DFT results

beta-Ga2O3 [C2/m], Fe on Ga's site next to Zr on Ga's site, charge +1, spin 5/2, on the Ga site with 6 O at a mean 2.00 Å and the Ga site with 6 O at a mean 2.00 Å, about C1 symmetry, nucleus: O with 1 Ga at 1.85 Å, 1 Fe at 2.01 Å and 1 Zr at 2.01 Å, 2.01 Å from the atom with the most spin | DD-PBE0 on HSE06 geometries | Fermi contact hyperfine coupling a_iso of ¹⁷O: -12.0 MHz | uniaxial hyperfine constant b of the oxygen-17 nucleus (A∥ = a + 2b): -2.17 MHz | ¹⁷O NQCC: -3.74 MHz | net unpaired spin inside the atomic Voronoi polyhedron: 0.101 electrons
rock salt magnesium oxide, technetium on the magnesium site (Tc(Mg)), charge +3, spin 1, about D4h symmetry, nucleus: O with 6 Mg at 2.08 to 2.14 Å, 3.6 Å from the atom with the most spin, mean of 8 alike | HSE06 hybrid DFT | Fermi contact hyperfine coupling a_iso of ¹⁷O: -0.24 MHz | uniaxial hyperfine constant b of the oxygen-17 nucleus (A∥ = a + 2b): 0.20 MHz | ¹⁷O NQCC: -0.17 MHz | asymmetry parameter of the electric-field-gradient (EFG) tensor: 0.23 | net unpaired spin inside the atomic Voronoi polyhedron: 0.000 electrons
HZO [Pc], tungsten on the hafnium site (W(Hf)), polar orthorhombic phase, Hf and Zr in alternate (001) planes, charge +1, spin 1/2, about C1 symmetry, nucleus: O with 1 W at 1.93 Å, 1 Hf at 2.23 Å and 1 Zr at 2.24 Å, 1.93 Å from the atom with the most spin | HSE06 hybrid DFT | Fermi contact hyperfine coupling a_iso of ¹⁷O: -0.19 MHz | uniaxial hyperfine constant b of the oxygen-17 nucleus (A∥ = a + 2b): -9.47 MHz | ¹⁷O NQCC: 4.09 MHz | asymmetry parameter of the electric-field-gradient (EFG) tensor: 0.27 | net unpaired spin inside the atomic Voronoi polyhedron: 0.060 electrons | net p-electron spin within the atom's projector augmented-wave sphere: 0.026 electrons
cubic yttrium oxide [Ia-3], zinc on the yttrium site (Zn(Y)), charge 0, spin 1/2, on the Y site with 6 O at a mean 2.28 Å, about C1 symmetry, nucleus: O with 3 Y at 2.26 to 2.37 Å, with the most spin | r2SCAN on HSE06 geometries (remark: a lower, rearranged state exists; in a test radical the isotropic part was over 25% off the all-electron value) | Fermi contact hyperfine coupling a_iso of ¹⁷O: -84.7 MHz | uniaxial hyperfine constant b of the oxygen-17 nucleus (A∥ = a + 2b): -110 MHz
alpha-quartz SiO2 [P3221], Hf on Si's site next to interstitial Li, charge 0, spin 1/2, about C2 symmetry, nucleus: O with 2 Si at 1.60 to 1.62 Å, 4.03 Å from the atom with the most spin, mean of 2 alike | PBEsol on HSE06 geometries (remark: this charge is never the stable one) | Fermi contact hyperfine coupling a_iso of ¹⁷O: -8.14 MHz | uniaxial hyperfine constant b of the oxygen-17 nucleus (A∥ = a + 2b): -0.25 MHz | ¹⁷O NQCC: -4.85 MHz | net unpaired spin inside the atomic Voronoi polyhedron: 0.008 electrons
monoclinic ZrO2 [P21/c], Ti on Zr's site next to interstitial O, charge +1, spin 1/2, about C1 symmetry, nucleus: O with 1 O at 1.35 Å, 1 Ti at 2.11 Å and 2 Zr at 2.37 to 2.42 Å, 1.35 Å from the atom with the most spin | r2SCAN on HSE06 geometries (remark: in a test radical the isotropic part was over 25% off the all-electron value) | Fermi contact hyperfine coupling a_iso of ¹⁷O: -34.5 MHz | uniaxial hyperfine constant b of the oxygen-17 nucleus (A∥ = a + 2b): -43.6 MHz
m-hafnium oxide, tantalum on the hafnium site paired with silicon on the hafnium site (Ta(Hf)–Si(Hf)), charge 0, spin 1/2, about C1 symmetry, nucleus: O with 1 Ta at 2.04 Å and 2 Hf at 2.10 to 2.14 Å, 2.77 Å from the atom with the most spin | DD-PBE0 on HSE06 geometries | Fermi contact hyperfine coupling a_iso of ¹⁷O: -41.2 MHz | uniaxial hyperfine constant b of the oxygen-17 nucleus (A∥ = a + 2b): -3.46 MHz | ¹⁷O NQCC: -1.68 MHz | net unpaired spin inside the atomic Voronoi polyhedron: 0.046 electrons
α-alumina [R-3c], interstitial cobalt atom (Co(i)), charge +2, spin 3/2, about Ci symmetry, nucleus: O with 4 Al at 1.90 to 2.09 Å and 1 Co at 1.98 Å, 1.98 Å from the atom with the most spin, mean of 2 alike | DD-PBE0 on HSE06 geometries | Fermi contact hyperfine coupling a_iso of ¹⁷O: -13.9 MHz | uniaxial hyperfine constant b of the oxygen-17 nucleus (A∥ = a + 2b): -3.61 MHz | ¹⁷O NQCC: 1.90 MHz | net unpaired spin inside the atomic Voronoi polyhedron: 0.060 electrons
hafnon (hafnium silicate), scandium on the hafnium site (Sc(Hf)), charge +1, spin 1, about C1 symmetry, nucleus: O with 1 Si at 1.65 Å and 2 Hf at 2.18 to 2.28 Å, 4.39 Å from the atom with the most spin | r2SCAN on HSE06 geometries (remark: a lower, rearranged state exists; in a test radical the isotropic part was over 25% off the all-electron value) | Fermi contact hyperfine coupling a_iso of ¹⁷O: -21.9 MHz | uniaxial hyperfine constant b of the oxygen-17 nucleus (A∥ = a + 2b): -19.6 MHz
rutile titanium dioxide, osmium on the titanium site (Os(Ti)), charge +1, spin 3/2, about D2h symmetry, nucleus: O with 1 Os at 1.94 Å and 2 Ti at 2.00 to 2.01 Å, 1.94 Å from the atom with the most spin, mean of 4 alike | DD-PBE0 on HSE06 geometries | Fermi contact hyperfine coupling a_iso of ¹⁷O: -1.89 MHz | uniaxial hyperfine constant b of the oxygen-17 nucleus (A∥ = a + 2b): 4.16 MHz | ¹⁷O NQCC: -3.31 MHz | net unpaired spin inside the atomic Voronoi polyhedron: 0.152 electrons
cassiterite (tin dioxide), chromium on the tin site (Cr(Sn)), charge 0, spin 1, about D2h symmetry, nucleus: O with 1 Cr at 1.93 Å and 2 Sn at 2.11 Å, 1.93 Å from the atom with the most spin, mean of 2 alike | r2SCAN on HSE06 geometries (remark: in a test radical the isotropic part was over 25% off the all-electron value) | Fermi contact hyperfine coupling a_iso of ¹⁷O: 4.68 MHz | uniaxial hyperfine constant b of the oxygen-17 nucleus (A∥ = a + 2b): 3.43 MHz
hexagonal lanthanum oxide [P-3m1], yttrium on the lanthanum site paired with yttrium on the lanthanum site (Y(La)–Y(La)), charge -1, spin 1/2, about C1 symmetry, nucleus: O with 1 Y at 2.27 Å and 3 La at 2.33 to 2.46 Å, 4.62 Å from the atom with the most spin | HSE06 hybrid DFT (remark: the defect's images may have set the spin's place) | Fermi contact hyperfine coupling a_iso of ¹⁷O: -2.50 MHz | uniaxial hyperfine constant b of the oxygen-17 nucleus (A∥ = a + 2b): -3.30 MHz | ¹⁷O NQCC: 0.92 MHz | asymmetry parameter of the electric-field-gradient (EFG) tensor: 0.63 | net unpaired spin inside the atomic Voronoi polyhedron: 0.058 electrons | net p-electron spin within the atom's projector augmented-wave sphere: 0.013 electrons